DFT results

[LAK] Al7P2As5 [R3m, no. 160]: calculated maximum bandgap in the neighbourhood of the Fermi energy = 2.077 eV, calculated electronic gap between occupied and empty levels = 2.077 eV
[LDA] Li-Be-Ir-Cu compound LiBeIrCu [F-43m, no. 216], Pt(Cu) center, substituted fraction x = 1/8: density of states within about 0.4 eV of the Fermi energy = 0.290 states/eV per atom
[GGA-PBEsol] Hf-Ir compound HfIr3 [Pm-3m, no. 221], (111) surface plane, film thickness 9.1 Å: mean NN distance = 2.715 Å, separation of the film's two opposite outermost atomic planes = 6.742 Å, closest atom–atom distance = 2.699 Å
[r²SCAN] Sc3In2GaN6 (scandium indium gallium nitride) [C2/m, no. 12], (010) surface plane, film thickness 14.4 Å: surface formation energy = 2.15 J m-2